Compound; Case; Theory; Remark; Result
freestanding ZrO₂ membrane with (1̄11) faces and 5 cation layers, derived from the monoclinic P21/c polymorph; H₂O adsorbed on both faces, 5 per 44 Å² on each; r²SCAN+rVV10; "the same calculation in HSE06 missed its lab check; some molecules are loosely bound and turn easily; sensitive to the arrangement of H; the k-mesh can miss a band edge"; ionisation energy I from bulk Ev (mean of top and bottom faces) 5.76 eV
gas-phase dissociative ionization e⁻ + GaCl2(NMe2) → GaCl2⁺ + NMe2 + 2 e⁻; -; ωB97M-V//ωB97X-D3(BJ); not checked against measurements; reaction threshold energy from thermochemistry at 0 K 11.26 eV